DFT results

According to HISS, a selenium-on-zinc antisite (Se_Zn) in zinc-blende SeZn (net magnetization 1 μB (q = +1), 0 μB (q = 0)) has a configuration coordinate displacement ΔQ for the +1/0 transition of 4.11 amu^½ Å and a largest shift in atomic position between the relaxed +1 and 0 charge states of 0.34 Å.
At the DFT-r2SCAN level, an O atom (bonded to 1 In and 3 Zn; 2.77 Å from the defect) at an O vacancy holding two H (charge 0; as two H on metals; the missing O was bonded to 1 In and 3 Zn; nearest metals In at 2.0 Å, Zn at 2.1 Å, Zn at 2.1 Å, Zn at 2.3 Å and In at 3.3 Å) in amorphous indium-zinc oxide (1:3 In:Zn) (remark: not checked against measurements; a learned potential made the glass; with the core hole its sign may differ) shows an initial-state O 1s binding energy relative to the average for oxygen in the defect-free film of -0.13 eV and an initial-state ΔBE(O 1s) vs. the same atom without the defect of -0.05 eV.
At the r2SCAN+rVV10 level, the etch step (*Ge)(*Si)GeF2 + HF(g) + H2O(g) → (*Si)GeF3 + *GeH + H2O(g) (HF breaking the Ge-Ge back bond, with H2O as the proton's relay; once the site has reacted with 1 HF) on H-terminated Si0.5Ge0.5(100)-(2×1) with one H per dimer atom (Ge site (starting bonds F 1.75, F 1.77, Si 2.39, Ge 2.42 Å) whose 2.42 Å bond is broken, cell area 1.22 nm²) (remark: this method missed its lab check on barriers; one random arrangement of the alloy) shows an activation energy Ea with respect to the adsorbed reactant state of 1.73 eV, a transition-state energy relative to the separated reactants of 0.70 eV and a reverse activation energy relative to the adsorbed products of 1.16 eV.
At the r2SCAN molecular dynamics level, a knocked-on aluminum atom in AlF3 (α-AlF3 structure, struck atom bonded to 6 F, 176-atom cell, T = 0 K, recoil about 3° off [11-20] and 38° off the nearest bond vector, passing 0.2 Å from the Al atom 4.8 Å ahead) shows a maximum displacement of the primary knock-on atom after a recoil of 11.9 eV of 1.58 Å, a maximum displacement of the primary knock-on atom after a recoil of 14.3 eV of 1.81 Å, a maximum displacement of the primary knock-on atom after a recoil of 17.2 eV of 1.97 Å, a maximum displacement of the primary knock-on atom after a recoil of 20.6 eV of 2.31 Å, a maximum displacement of the primary knock-on atom after a recoil of 24.8 eV of 2.46 Å and a maximum displacement of the primary knock-on atom after a recoil of 29.7 eV of 2.45 Å.
According to HSE06 on r2SCAN+rVV10 geometries, wurtzite ZnO with Li on 16.7% of the cation sites and In on 16.7% of the cation sites (stress-free, one quasi-random Zn32Li8In8O48 cell, uniform polarization reversal through the layered hexagonal structure) (remark: not checked against measurements) has an energy barrier to polarisation reversal, ΔEb of 60.7 meV per formula unit.
According to r2SCAN ΔSCF, a Zn atom (neighbours O at 1.90, 1.97, 1.98 and 2.00 Å; nearest metal Zn at 2.68 Å) in amorphous mixed oxide of indium, gallium and zinc in the atomic proportions 5:1:3 (pristine structure from quench run 6) (remark: not checked against measurements; a learned potential made the glass) has a ΔBE(Zn 2p) relative to the Zn mean in the defect-free film of -0.02 eV.
According to harmonic transition-state theory on rev-vdW-DF2, the reaction Ru(PhEt)(chd)* → Ru(cyclo[C(CH2CH2)CHCHCHCHCH])(chd)* + H* on Ru(10-15) precovered with 1.2 PhEt per nm² (1.69 nm² cell, PhEt: ethylbenzene, chd: 1,3-cyclohexadiene) (remark: this method missed its lab check on clean surfaces' barriers; may be too fast, as any rise to the separated fragments isn't counted) has a log10 of the unblocked reaction probability per gas-surface encounter at 300 °C (no blocking by the layer) of 0.0.
At the DD-PBE0 on HSE06 geometries level, a silicon–vacancy defect pair (Si_Ge–V_Ge) in rutile GeO2 (charge -2, spin 1, about C1 symmetry, nucleus: O with 1 Si at 1.80 Å and 1 Ge at 1.93 Å, 4.16 Å from the atom with the most spin) (remark: the sign means little, as η is near 1) shows a ¹⁷O quadrupole coupling constant of -13.1 MHz.
At the r2SCAN+rVV10 level, the band of the symmetric Mo-O stretch of O bonded to Mo and Zn (one mode per cell) at the reacting site after the step O-H* + MoO2Cl2 → O-MoO2Cl* + HCl on hydroxylated wurtzite ZnO(0001), with 5.6 bridging OH per nm² (1.1 nm² cell) (remark: such values missed their lab check in r2SCAN+rVV10; the slab has an unscreened polarization field; the product may have lower forms) shows a ν̃_harm of 848 1/cm and a ν̃_harm with H replaced by ²H of 851 1/cm.
According to DFT-r2SCAN, an antimony–vacancy defect pair (Sb_Sn–V_O) in rutile O2Sn (lowest-energy configuration for each charge state) (remark: not checked against measurements) has a min eig(Pij), elastic dipole tensor, q = +1, EF − E_VBM = 0 (positive for expansion) of -3.1 eV, an elastic dipole tensor, middle principal component, q = +1, EF at VBM, positive if the defect expands the lattice of -0.1 eV and a maximum principal elastic dipole, charge +1, EF − E_VBM = 0 (positive for expansion) of 5.8 eV.
According to HSE06 on r2SCAN geometries, interstitial F atom at an edge-type threading dislocation (a-type) in GaN in #186 (Burgers vector 1/3⟨11-20⟩, line along [0001], glide plane (1-100), core structure: 8 ring, one defect per 10.4 Å of line) (remark: not checked against measurements) has an equilibrium charge state q at the dislocation core for EF = E_VBM + Eg/2 of -1 e, a most stable charge state in the bulk with the Fermi level at mid-gap of -1 e, a (+1/0) transition level above the bulk valence band maximum for the defect at the dislocation core of 0.84 eV, a (0/-1) transition level above the bulk valence band maximum for the defect at the dislocation core of 1.28 eV, a bulk defect level (+3/+2) above Ev of 0.51 eV and a bulk defect level (+2/-1) above Ev of 0.94 eV.
At the ωB97M-V//ωB97X-D3(BJ) level, gaseous Mg(OH)(dmap) (name: (1-dimethylamino-2-propoxo)(hydroxo)magnesium) (remark: not checked against measurements; the ion is at best metastable) shows a vertical detachment energy of the anion of 0.39 eV.
According to DFT-r2SCAN, a freestanding (10-10) thin film (t = 0.42 nm) of Al3Ni2 in #164 (4 atomic layers, symmetric Al termination) (remark: this method missed its lab check on elements' work functions) has an electron work function of 4.16 eV.
According to LAK on r2SCAN geometries, MgZnO2 (Pmc2₁) with 3.12% Sb on the Zn site, 6.6×10²⁰ Sb atoms/cm³ (ordered alloy, periodic neutral dopants, undoped r2SCAN lattice, site symmetry m, no SOC) (remark: not checked against measurements; another form is close in energy, and other methods may prefer it) has a centroid of the Sb p resonance in the conduction band relative to E_VBM of 4.72 eV, a bottom of the Sb p level in the conduction band (above the valence band edge) of 4.40 eV, an upper edge of the Sb p band in the conduction band, relative to the VBM of 5.12 eV, an occupation of the Sb p-like state in the conduction band of 0.0 % and a share on Sb of the Sb p level in the conduction band of 37 %.
According to r2SCAN ΔSCF on HSE06 geometries, a Si atom (bonded to 3 Si at 2.34 to 2.36 Å and 1 Ge at 2.37 Å; 4.9 Å from the defect's centre; 7.6 Å into the Si0.75Ge0.25 from the interface) at interstitial H (charge +1; 6.8 Å into the Si0.75Ge0.25 from the interface) in a stack of SiO2 on strained Si0.75Ge0.25(001) lattice-matched in plane to Si (remark: atoms' shifts narrowly missed their lab check; one small model of the interface; the alloy is an ordered stand-in; the frozen core made Si's shifts 12% too large in test molecules) has a Si 2p chemical shift relative to the same atom in the absence of the defect of 0.25 eV.
According to harmonic transition-state theory on r2SCAN+rVV10//rev-vdW-DF2, the reaction NH3* → NH2* + H* on Al/Ni-terminated NiAl(110) precovered with 6.4 NH per nm² (0.94 nm² cell) (remark: the same calculation in rev-vdW-DF2 missed its lab check on clean surfaces' barriers) has a log10 of the reverse rate coefficient in s⁻¹ per surface site at 300 °C, for unit coverages of the reacting species of 1.1 and a log10 of the unblocked reaction probability per gas-surface encounter at 300 °C (no blocking by the layer) of -4.8.